Within r²SCAN+rVV10, the reaction P(SiH3)3(g) + Cl* → P(SiH3)2* + SiH3Cl(g) (exchange with a surface group; the two bonds swap partners) at a surface Ge atom next to Ge on (2×1) phase of Cl-covered Si(001) (surface cell area 2.36 nm²) is found to have a zero-point correction to the activation barrier (from the adsorbed state) of 0.07 eV, a zero-point correction to the transition-state energy (relative to the separated reactants) of 0.08 eV, a zero-point correction to the adsorption energy before reaction of 0.02 eV and a zero-point correction to the reaction energy (from the separated reactants to the separated products) of 0.04 eV.

The reaction Cl* + H* → HCl(g) (recombinative desorption; both atoms leave one Si atom) with both atoms from the first of two neighbouring top atoms that aren't dimerised (SiH-Cl and SiH-H) on otherwise H-covered Si(001)-2×1, strained by +3.0% in its plane (2.51 nm² cell) was studied in r²SCAN+rVV10, where its zero-point correction to the activation barrier equals -0.11 eV and its zero-point correction to the reaction energy (to the separated products) equals -0.08 eV.

The reaction O-AlMe(OiPr)* + H → O-AlMe(OCMe2)* + H2 (hydrogen abstraction by a radical; following O-H* + AlMe2(OiPr) → O-AlMe(OiPr)* + CH4; the grafted Al is bonded to one O and one OH of the surface) on α-cristobalite SiO2(101) with 4.9 single silanols per nm² (1.63 nm² cell) was studied in r²SCAN+rVV10, where its zero-point correction to the activation barrier (from the adsorbed state) equals -0.04 eV, its zero-point correction to the transition-state energy (relative to the separated reactants) equals -0.05 eV, its zero-point correction to the adsorption energy before reaction equals -0.01 eV and its zero-point correction to the reaction energy (from the separated reactants to the separated products) equals -0.11 eV.